Simulation summary

Crystal & Space group & Method & Elastic constant C33 [GPa] & Elastic constant C44 [GPa] & Poisson's ratio νH in the Hill approximation & Polycrystalline longitudinal sound velocity [km/s] & Transverse wave speed cT in a polycrystalline solid [km/s] & θD^el [K] \\
\hline
Ti3NbC2N2 & I4/mmm & DFT-PBEsol & 650.1 & 185.3 & 0.212 & 9.796 & 5.921 & 907.4 \\